Simulation summary

gaseous Si(nBu)Cl3⁺, doublet, cation of: butyltrichlorosilane by ωB97X-D3(BJ) => vibrational zero-point energy 3.458 eV
gaseous InMe(NMe3), name: methyl(trimethylamine)indium by ωB97X-D3(BJ) => vibrational zero-point energy 4.265 eV
gaseous SH(NEtMe)⁺, doublet, cation of: (ethylmethylamido)hydridosulfur by ωB97X-D3(BJ) => vibrational zero-point energy 3.299 eV
gaseous Rh(MeCp)⁺, doublet, cation of: (methylcyclopentadienyl)rhodium by ωB97X-D3(BJ) => vibrational zero-point energy 3.040 eV
gaseous RuS2⁻, quartet, anion of: ruthenium disulfide by ωB97X-D3(BJ) (remark: a ground state's spin is unsure) => vibrational zero-point energy 0.070 eV
gaseous LaCl3(AsH3)⁺, doublet, cation of: (arsine)trichlorolanthanum by ωB97X-D3(BJ) => vibrational zero-point energy 0.779 eV, lowest harmonic frequency 54 cm-1, maximum harmonic vibrational wavenumber 2397 cm-1
gaseous W(CO)3⁺, doublet, cation of: tricarbonyltungsten by ωB97X-D3(BJ) => vibrational zero-point energy 0.678 eV, lowest harmonic frequency 84 cm-1, maximum harmonic vibrational wavenumber 2217 cm-1
gaseous Nb(SiH3)F4, name: tetrafluoro(silyl)niobium by ωB97X-D3(BJ) => vibrational zero-point energy 0.924 eV
gaseous BMe3(PH3)⁻, doublet, in loosely held pieces, anion of: trimethyl(phosphine)boron by ωB97X-D3(BJ) (remark: the ion is at best metastable) => vibrational zero-point energy 3.724 eV
gaseous Cr(CO)6, name: hexacarbonylchromium by ωB97X-D3(BJ) => vibrational zero-point energy 1.408 eV
gaseous S(OH)⁻, singlet, anion of: hydroxosulfur by ωB97X-D3(BJ) => vibrational zero-point energy 0.351 eV
gaseous BCl(OMe)⁺, singlet, cation of: chloro(methoxo)boron by ωB97X-D3(BJ) => vibrational zero-point energy 1.293 eV, lowest harmonic frequency 46 cm-1, maximum harmonic vibrational wavenumber 3242 cm-1
gaseous La(OH)⁻, doublet, anion of: hydroxolanthanum by ωB97X-D3(BJ) => vibrational zero-point energy 0.308 eV
gaseous TiEtCl2⁺, singlet, cation of: dichloro(ethyl)titanium by ωB97X-D3(BJ) => vibrational zero-point energy 1.818 eV
gaseous GaBr3(OMe2)⁻, doublet, in loosely held pieces, anion of: tribromo(dimethyl ether)gallium by ωB97X-D3(BJ) => vibrational zero-point energy 2.265 eV
gaseous ZnCl(dmp), name: chloro(3-dimethylaminopropyl)zinc by ωB97X-D3(BJ) => vibrational zero-point energy 4.639 eV